- LaAgBi₂ [#129]: r2SCAN+rVV10 min. plasma freq. over all directions 1.69 eV, free-carrier plasma frequency along the direction where it is highest 5.33 eV, rms electron velocity at the Fermi level 7.48 10⁵ m/s, resistivity–mean free path product 23.4 10⁻¹⁶ Ω m², minimum ρλ over the transport axes 17.3 10⁻¹⁶ Ω m², ρλ along the worst axis 80.1 10⁻¹⁶ Ω m²
- Sr₃SnGeN₂ [#11]: PBEsol min. plasma freq. over all directions 0.52 eV, free-carrier plasma frequency along the direction where it is highest 4.56 eV, rms electron velocity at the Fermi level 5.53 10⁵ m/s, resistivity–mean free path product 38.9 10⁻¹⁶ Ω m², minimum ρλ over the transport axes 13.6 10⁻¹⁶ Ω m², ρλ along the worst axis 924.3 10⁻¹⁶ Ω m²
- β-MoB: r2SCAN min. plasma freq. over all directions 6.10 eV, free-carrier plasma frequency along the direction where it is highest 7.66 eV, rms electron velocity at the Fermi level 6.62 10⁵ m/s, resistivity–mean free path product 7.3 10⁻¹⁶ Ω m², minimum ρλ over the transport axes 5.7 10⁻¹⁶ Ω m², ρλ along the worst axis 9.3 10⁻¹⁶ Ω m²
- Sr₄Pt₄GeP₃ [#4]: r2SCAN min. plasma freq. over all directions 1.16 eV, free-carrier plasma frequency along the direction where it is highest 1.70 eV, rms electron velocity at the Fermi level 1.96 10⁵ m/s, resistivity–mean free path product 53.5 10⁻¹⁶ Ω m², minimum ρλ over the transport axes 38.2 10⁻¹⁶ Ω m², ρλ along the worst axis 73.1 10⁻¹⁶ Ω m²
- LaCuSb2 [P4/nmm]: r2SCAN+rVV10 min. plasma freq. over all directions 1.57 eV, free-carrier plasma frequency along the direction where it is highest 5.82 eV, rms electron velocity at the Fermi level 7.86 10⁵ m/s, resistivity–mean free path product 20.7 10⁻¹⁶ Ω m², minimum ρλ over the transport axes 15.0 10⁻¹⁶ Ω m², ρλ along the worst axis 84.4 10⁻¹⁶ Ω m²
- Rb₂Au₂Cd [#71]: r2SCAN min. plasma freq. over all directions 2.82 eV, free-carrier plasma frequency along the direction where it is highest 5.65 eV, rms electron velocity at the Fermi level 8.52 10⁵ m/s, resistivity–mean free path product 19.7 10⁻¹⁶ Ω m², minimum ρλ over the transport axes 15.2 10⁻¹⁶ Ω m², ρλ along the worst axis 43.6 10⁻¹⁶ Ω m²
- E-phase TiNiSi: PBE min. plasma freq. over all directions 0.88 eV, free-carrier plasma frequency along the direction where it is highest 1.14 eV, rms electron velocity at the Fermi level 2.06 10⁵ m/s, resistivity–mean free path product 109.8 10⁻¹⁶ Ω m², minimum ρλ over the transport axes 84.6 10⁻¹⁶ Ω m², ρλ along the worst axis 131.2 10⁻¹⁶ Ω m²
- ScCuBeP₂ [#156]: r2SCAN min. plasma freq. over all directions 0.90 eV, free-carrier plasma frequency along the direction where it is highest 0.91 eV, rms electron velocity at the Fermi level 2.95 10⁵ m/s, resistivity–mean free path product 185.1 10⁻¹⁶ Ω m², minimum ρλ over the transport axes 180.6 10⁻¹⁶ Ω m², ρλ along the worst axis 187.4 10⁻¹⁶ Ω m²
- Nb₅B₈Cl₂ [#166]: r2SCAN min. plasma freq. over all directions 1.20 eV, free-carrier plasma frequency along the direction where it is highest 6.16 eV, rms electron velocity at the Fermi level 5.74 10⁵ m/s, resistivity–mean free path product 12.1 10⁻¹⁶ Ω m², minimum ρλ over the transport axes 8.4 10⁻¹⁶ Ω m², ρλ along the worst axis 118.6 10⁻¹⁶ Ω m²
- CaNb2As2P [P-3m1]: PBE min. plasma freq. over all directions 1.33 eV, free-carrier plasma frequency along the direction where it is highest 3.53 eV, rms electron velocity at the Fermi level 3.56 10⁵ m/s, resistivity–mean free path product 21.6 10⁻¹⁶ Ω m², minimum ρλ over the transport axes 15.8 10⁻¹⁶ Ω m², ρλ along the worst axis 80.6 10⁻¹⁶ Ω m²
- RhPdH₄ [#123]: r2SCAN min. plasma freq. over all directions 5.29 eV, free-carrier plasma frequency along the direction where it is highest 5.47 eV, rms electron velocity at the Fermi level 6.26 10⁵ m/s, resistivity–mean free path product 11.2 10⁻¹⁶ Ω m², minimum ρλ over the transport axes 11.2 10⁻¹⁶ Ω m², ρλ along the worst axis 11.3 10⁻¹⁶ Ω m²
- LuRuIr2B4 [P21/m]: PBEsol min. plasma freq. over all directions 1.29 eV, free-carrier plasma frequency along the direction where it is highest 2.93 eV, rms electron velocity at the Fermi level 2.90 10⁵ m/s, resistivity–mean free path product 37.4 10⁻¹⁶ Ω m², minimum ρλ over the transport axes 18.2 10⁻¹⁶ Ω m², ρλ along the worst axis 93.9 10⁻¹⁶ Ω m²
- KPt4P2 [Cmmm]: r2SCAN min. plasma freq. over all directions 1.79 eV, free-carrier plasma frequency along the direction where it is highest 3.75 eV, rms electron velocity at the Fermi level 5.33 10⁵ m/s, resistivity–mean free path product 27.3 10⁻¹⁶ Ω m², minimum ρλ over the transport axes 19.9 10⁻¹⁶ Ω m², ρλ along the worst axis 68.7 10⁻¹⁶ Ω m²
- ordered CsHg₂.₅Cd₀.₅ [#38]: r2SCAN+rVV10 min. plasma freq. over all directions 2.67 eV, largest intraband plasma frequency 5.31 eV, rms electron velocity at the Fermi level 5.86 10⁵ m/s, resistivity–mean free path product 22.1 10⁻¹⁶ Ω m², minimum ρλ over the transport axes 12.4 10⁻¹⁶ Ω m², ρλ along the worst axis 38.7 10⁻¹⁶ Ω m²
- Nb₂Pd₂Zn [#139]: PBE min. plasma freq. over all directions 4.85 eV, free-carrier plasma frequency along the direction where it is highest 5.22 eV, rms electron velocity at the Fermi level 5.58 10⁵ m/s, resistivity–mean free path product 11.9 10⁻¹⁶ Ω m², minimum ρλ over the transport axes 11.8 10⁻¹⁶ Ω m², ρλ along the worst axis 12.1 10⁻¹⁶ Ω m²
- Ir₂NbGa [#139]: r2SCAN min. plasma freq. over all directions 2.40 eV, free-carrier plasma frequency along the direction where it is highest 4.81 eV, rms electron velocity at the Fermi level 5.32 10⁵ m/s, resistivity–mean free path product 26.6 10⁻¹⁶ Ω m², minimum ρλ over the transport axes 14.8 10⁻¹⁶ Ω m², ρλ along the worst axis 44.2 10⁻¹⁶ Ω m²